Simulation summary

Calculations on rhombohedral YAlO₃ (#167) with PW91 yield a calculated largest energy gap near the Fermi level of 5.065 eV and a calculated energy separation between the highest filled and lowest empty states of 5.065 eV.
With LDA, we obtain for substitutional Br on the O site in orthorhombic HgO (1 of 16 replaced) a calculated largest energy gap near the Fermi level of 0.865 eV and a calculated energy separation between the highest filled and lowest empty states of 0.000 eV. Measurements on undoped HgO (Pnma) find a band gap of 2.15 eV (300 K).
With PBE, we obtain for substitutional Si on the Al site in rhombohedral ScAlO₃ (#161) (1 of 8 replaced) a calculated largest energy gap near the Fermi level of 4.653 eV and a calculated energy separation between the highest filled and lowest empty states of 0.000 eV.
With HSE06, we obtain for F substituting for O (site 8 of 8) in VS2O8 (R3) (1 in 24) (remark: doubtful) a calculated largest energy gap near the Fermi level of 1.701 eV.
With PBE0, we obtain for orthorhombic In₅GaN₆ (#25) a calculated largest energy gap near the Fermi level of 0.317 eV and a calculated energy separation between the highest filled and lowest empty states of 0.317 eV.
With HSE06@PBE, we obtain for monoclinic In₅P₄As (#8) a calculated largest energy gap near the Fermi level of 0.988 eV and a calculated energy separation between the highest filled and lowest empty states of 0.988 eV.
With HSE06+D3(BJ)-ATM, we obtain for substitutional Zr on the Ti site in monoclinic HfTiCl₈ (#3) (1 of 4 replaced) a calculated largest energy gap near the Fermi level of 3.725 eV and a calculated energy separation between the highest filled and lowest empty states of 3.725 eV.
Calculations on rutile ZnF2 (P42/mnm) with PBE0@PBE yield a calculated largest energy gap near the Fermi level of 6.973 eV and a calculated energy separation between the highest filled and lowest empty states of 6.973 eV. In the lab, it shows a band gap of 7.0 eV.
Calculations on orthorhombic GaAl₂As₃ (#44) with LAK yield a calculated largest energy gap near the Fermi level of 2.127 eV and a calculated energy separation between the highest filled and lowest empty states of 2.127 eV.
Calculations on substitutional H on the O site (next to 3 Ca and 3 Sr) in trigonal Sr₂CaO₃ (#164) (-2.4% (0001) biaxial strain ({111} of the parent cubic lattice), 1 out of 12 replaced) with HSE06 yield a calculated largest energy gap near the Fermi level of 4.501 eV and a calculated energy separation between the highest filled and lowest empty states of 0.000 eV.
Calculations on orthorhombic CdInAlO₄ (#74) with PBE+D3 yield a calculated largest energy gap near the Fermi level of 1.356 eV and a calculated energy separation between the highest filled and lowest empty states of 1.356 eV.
With LAK, we obtain for a neutral B vacancy in monoclinic Ga₂AlBN₄ (#6) (32 atoms/cell) a calculated largest energy gap near the Fermi level of 2.357 eV and a calculated energy separation between the highest filled and lowest empty states of 0.690 eV.